| crystal | case | functional | remark | result |
|---|---|---|---|---|
| a-InGaZnO4 (low density, 4.75 g/cc) | Zn atom (bonded to 4 O at 1.90 to 2.07 Å), defect-free, melt-quenched sample 6 | r2SCAN | such values missed their lab check; a learned potential made the glass | ⁶⁷Zn NMR quadrupolar coupling parameter C_Q 22.9 MHz; η_Q 0.64 |
| amorphous SiO2 with 4.1 OH per nm² | etch step (*O)3SiF + HF(g) + H2O(g) → (*O)2SiF2 + *OH + H2O(g) (HF breaking the Si-O back bond, with H2O as the proton's relay), at a site where one Si atom starts bonded to F at 1.59, O at 1.60, O at 1.62, O at 1.63 Å, 1.45 nm² cell | HSE06-D3(BJ)//r²SCAN+rVV10 | r2SCAN+rVV10 missed its lab check on barriers; a higher saddle may lie on the way; one patch of a glass that a learned potential made; one site of one small amorphous model; the reference surface relaxed to a lower form; the surface is metastable, as it has a lower form | activation energy from the adsorbed state 0.78 eV; ΔE_TS (relative to the separated reactants) -0.49 eV; reverse activation energy from the adsorbed products 1.10 eV |